Simulation summary

Calculations on a film of amorphous Si0.9Al0.1O1.95 on InAlAs2 with DFT-r2SCAN (remark: a learned potential made the glass; this method failed its lab check) yield an insulator density of 2.259 g/cm³ and an insulator's optical permittivity of 2.162.